Simulation summary

crystal & system & method & remark & result \\
\hline
Q³ α-cristobalite SiO₂(101) surface (4.9 SiOH nm⁻²) & band of the antisymmetric C-H stretch of CH3 bonded to N (the lower in wavenumber of 2 such; 5 modes per cell) at the reacting site after the step Zr-O-H* + Hf(NMe2)4 → Zr-O-Hf(NMe2)3* + HNMe2 (earlier: ZrCl4 binds at O-H and loses Cl as HCl, then H2O replaces the grafted group's Cl with OH, releasing HCl (three times)), 1.6 nm² per periodic cell & r2SCAN+rVV10 & the product may have lower forms & avg. bond length (stretching bonds) 1.101 Å; axial component of the bond's Cartesian interatomic force constant 27.4 eV/Å² \\
Si(100)-(2×1), with one NH2 and one H on each dimer, and every NH2 on the same side of the row & band of the C-H stretch of CH2 bonded to C and N (the lower in wavenumber of 2 such; 3 modes per cell) at the reacting site after the step N-H* + Hf(NEtMe)4 → N-Hf(NEtMe)3* + HNEtMe, 1.2 nm² cell & rev-vdW-DF2 & the product may have lower forms & avg. bond length (stretching bonds) 1.116 Å \\
a-HfO₂ (6.7 OH/nm²) & band of the O-H stretch of OH bonded to Hf (one mode per cell) at the reacting site before the step O-H* + HfCl4 → O-HfCl3* + HCl, 1.2 nm² per periodic cell & rev-vdW-DF2 & one small patch, and a learned potential made the glass & avg. bond length (stretching bonds) 0.969 Å \\
hydroxyl-terminated α-Al₂O₃(0001) (15.3 μ-OH/nm²) & band of the C-O stretch of CO bonded to Ru (the lower in wavenumber of 2 such; one mode per cell) at the reacting site after the step Ru(dmbd)(CO)3 → Ru(dmbd)(CO)2* + CO (dmbd = 2,3-dimethylbutadiene), 1.4 nm² per periodic cell & rev-vdW-DF2 & the product may have lower forms & avg. bond length (stretching bonds) 1.167 Å \\
β-Si₃N₄(0001) with surface densities of 6.0 nm⁻² for NH₂ and 6.0 nm⁻² for NH & band of the antisymmetric Hf-N stretch of NH2 bonded to Hf (2 modes per cell) at the reacting site after the step N-HfCl(NH2)2* + NH3 → N-Hf(NH2)3* + HCl (earlier: HfCl4 binds at N-H and loses Cl as HCl, then NH3 replaces the grafted group's Cl with NH2, releasing HCl (twice)), 1.5 nm² per periodic cell & GGA-PBEsol & the product may have lower forms & avg. bond length (stretching bonds) 2.100 Å \\
bare Ru(0001) surface & band of the antisymmetric C-H stretch of CH3 bonded to N (2 modes per cell) at the reacting site before the step SiMe3* → SiMe2* + Me* (earlier: SiMe3(NMe2) dissociates at its bond to NMe2), 1.0 nm² per periodic cell & GGA-PBEsol & - & avg. bond length (stretching bonds) 1.110 Å \\
a-InGaZnO₄ (6.9 OH/nm²) & band of the symmetric C-H stretch of CH2 bonded to C and O (3 modes per cell) at the reacting site after the step O-H* + Si(OEt)4 → O-Si(OEt)3* + EtOH, 1.2 nm² per periodic cell & rev-vdW-DF2 & one small patch, and a learned potential made the glass; the product may have lower forms & avg. bond length (stretching bonds) 1.105 Å \\
bare Ir(111) surface & band of the Ir-H stretch of IrH bonded to 9 Ir (one mode per cell) at the reacting site after the step H2O → OH* + H* (H2O dissociates at a bond to H), 1.0 nm² per periodic cell & rev-vdW-DF2 & the product may have lower forms & avg. bond length (stretching bonds) 1.616 Å \\